Task: estimate the DFT-r2SCAN result for Sr2Cu4AuAs3 (space group P-4m2).
Answer: average interband contribution to Im(ε) in the 800–2500 nm range 17